First-principles data

crystal & symmetry & method & minimum first-shell distance around V [Å] & d_max from V to its first coordination shell [Å] \\
\hline
Zr2V2B3 & C2/m & r2SCAN meta-GGA & 2.098 & 2.113 \\
V3Co7 & C2/m & r2SCAN meta-GGA & 2.393 & 2.720 \\
beta-V2O5 & P21/m & r2SCAN+D3(BJ) & 1.575 & 1.862 \\
Mg2V3O8 & C2/m & HSE06 hybrid DFT & 1.816 & 2.140 \\
TaNbVWTe8 & Cm & r2SCAN+rVV10 & 2.733 & 2.741 \\
Mo3VS2Se6 & Pm & r2SCAN+D3(BJ) & 2.464 & 2.470 \\